Ni(dmap)2 adsorbed on Al/Ni-terminated NiAl(110) precovered with 1.8 CH3CH(CH2)CH3 per nm², 1.64 nm² cell, dmap: 1-dimethylamino-2-propoxide
functional: rev-vdW-DF2
shortest bond from adsorbate O to surface Al: 1.84 Å
C-C bond length within the adsorbate: 1.52 Å
longest Ni-O bond length within the adsorbate: 2.05 Å
C-O bond length within the adsorbate: 1.43 Å
longest Ni-N bond length within the adsorbate: 2.23 Å
longest C-N bond length within the adsorbate: 1.49 Å